PBE run on C5 Si3 Sn2 [Cm] finished: atomic volume = 13 Å3/atom